Crystal; Case; Theory; Remark; Result
amorphous InGaZnO₄ cooled from the melt at 3 K/ps; "O atom (bonded to 2 In and 1 Ga; 3.00 Å from the defect) at an O vacancy holding one H (charge +1; as H on metal; the missing O was bonded to 1 In and 2 Ga; nearest metals Ga at 1.5 Å, Ga at 2.0 Å, In at 2.5 Å, In at 3.2 Å and Ga at 3.6 Å)"; LAK on r2SCAN geometries; "such values missed their lab check; a learned potential made the glass; includes a lasting rearrangement of the glass"; ¹⁷O NMR quadrupolar coupling parameter C_Q 4.89 MHz
amorphous Ga₂O₃ (a-Ga₂O₃); "O atom (bonded to 3 Ga; 2.43 Å from the defect) at an O vacancy holding one H (charge +1; as H on metal; the missing O was bonded to 4 Ga; nearest metals Ga at 1.8 Å, Ga at 2.1 Å, Ga at 2.2 Å, Ga at 2.3 Å and Ga at 3.4 Å)"; r2SCAN; "such values missed their lab check; a learned potential made the glass"; "¹⁷O NMR quadrupolar coupling parameter C_Q 5.98 MHz; η (EFG) 0.44"
amorphous In-Ga-Zn-O (In:Ga:Zn = 1:2:1); O atom (bonded to 2 Ga and 1 Zn at 1.84 to 1.94 Å) (the lower in coupling of 2 such), defect-free, quenched sample 4; r2SCAN with semicore states; "such values missed their lab check; a learned potential made the glass"; ¹⁷O NMR quadrupolar coupling parameter C_Q 3.17 MHz
amorphous In-Ga-Zn oxide (In:Ga:Zn = 1:3:2); "O atom (bonded to 1 In, 1 Ga and 1 Zn; 1.63 Å from the defect) at interstitial H (charge -1; as a hydroxyl; nearest metals Ga at 2.4 Å, Ga at 2.5 Å, Zn at 2.6 Å, Zn at 2.7 Å and In at 2.8 Å)"; LAK on r2SCAN geometries; "such values missed their lab check; a learned potential made the glass; metals trap two of the electrons, and in HSE06 such forms are almost never as stable as charge +1"; ¹⁷O NMR quadrupolar coupling parameter C_Q -4.38 MHz
amorphous In-Ga-Zn-O (In:Ga:Zn = 3:1:1); "O atom (bonded to 2 In, 1 Ga and 1 Zn; 3.04 Å from the defect) at an O vacancy holding two H (charge 0; as two H on metals; the missing O was bonded to 1 In and 3 Zn; nearest metals Zn at 1.9 Å, Zn at 2.1 Å, In at 2.1 Å, Zn at 2.8 Å and Zn at 3.3 Å)"; r2SCAN; "such values missed their lab check; a learned potential made the glass"; "¹⁷O NMR quadrupolar coupling parameter C_Q 2.25 MHz; η (EFG) 0.78"
amorphous In-Zn mixed oxide with a molar In-to-Zn ratio of 2:1; "O atom (neighbours Zn at 1.97 Å (which has 4 O), In at 2.16 Å (7 O), In at 2.18 Å (5 O), In at 2.21 Å (5 O); 2.51 Å from the defect) at interstitial H (charge -1; as H on metal; nearest metals In at 1.9 Å, In at 1.9 Å, In at 3.0 Å, In at 3.1 Å and In at 3.4 Å)"; r2SCAN; "such values missed their lab check; a learned potential made the glass; the structure isn't a minimum in HSE06; usually not the lowest form at this charge"; "¹⁷O NMR quadrupolar coupling parameter C_Q 1.40 MHz; η (EFG) 0.40"
amorphous In-Ga-Zn oxide (In:Ga:Zn = 1:1:2); O atom (bonded to 1 In and 2 Zn at 1.91 to 2.04 Å), defect-free, quenched sample 2; r2SCAN; "such values missed their lab check; a learned potential made the glass"; "¹⁷O NMR quadrupolar coupling parameter C_Q -2.50 MHz; η (EFG) 0.72"
amorphous In-Ga-Zn-O (In:Ga:Zn = 2:3:1); "O atom (bonded to 1 In and 2 Ga; to 1 In, 2 Ga and 1 Zn without the defect; 3.48 Å from the defect) at interstitial H (charge +1; as a hydroxyl; nearest metals Ga at 2.4 Å, Ga at 2.5 Å, Ga at 2.8 Å, Ga at 2.8 Å and In at 3.2 Å)"; HSE06 on r2SCAN geometries; "such values missed their lab check; a learned potential made the glass"; ¹⁷O NMR quadrupolar coupling parameter C_Q -3.78 MHz
amorphous In-Ga-Zn-O (In:Ga:Zn = 4:2:3); "O atom (bonded to 2 In and 1 Zn; 3.05 Å from the defect) at an O vacancy (charge 0; the missing O was bonded to 2 In and 2 Zn; nearest metals In at 2.1 Å, Zn at 2.1 Å, Zn at 2.6 Å, In at 3.2 Å and In at 3.5 Å)"; LAK on r2SCAN geometries; "such values missed their lab check; a learned potential made the glass; it may ionize in a larger cell; includes a lasting rearrangement of the glass"; ¹⁷O NMR quadrupolar coupling parameter C_Q -4.38 MHz
amorphous In-Ga mixed oxide with a molar In-to-Ga ratio of 1:5; "O atom (bonded to 1 In and 2 Ga; 2.79 Å from the defect) at an O vacancy holding two H (charge 0; as two H on metals; the missing O was bonded to 1 In and 3 Ga; nearest metals Ga at 2.1 Å, Ga at 2.1 Å, In at 2.3 Å, Ga at 2.8 Å and In at 3.5 Å)"; HSE06 on r2SCAN geometries; "such values missed their lab check; a learned potential made the glass"; ¹⁷O NMR quadrupolar coupling parameter C_Q 5.76 MHz
amorphous In-Ga mixed oxide with a molar In-to-Ga ratio of 3:1; O atom (bonded to 4 In at 2.12 to 2.25 Å), defect-free, quenched sample 1; r2SCAN; "such values missed their lab check; a learned potential made the glass"; "¹⁷O NMR quadrupolar coupling parameter C_Q 1.53 MHz; η (EFG) 0.68"
amorphous In-Ga-Zn-O (In:Ga:Zn = 2:1:1); "O atom (bonded to 3 In and 1 Ga; 2.75 Å from the defect) at an O vacancy (charge 0; the missing O was bonded to 3 In and 1 Zn; nearest metals Zn at 1.8 Å, In at 1.9 Å, In at 2.1 Å, In at 2.2 Å and In at 3.6 Å)"; r2SCAN; "such values missed their lab check; a learned potential made the glass; includes a lasting rearrangement of the glass"; "¹⁷O NMR quadrupolar coupling parameter C_Q -2.81 MHz; η (EFG) 0.68"